Within r²SCAN+D4, Y3N2F2 (No. 166) is found to have a least plasma energy over polarisations of 0.45 eV, a ratio of the second-greatest to the greatest of the three principal plasma energies of 1 and a share of sunlight that a flat surface absorbs of 52 %.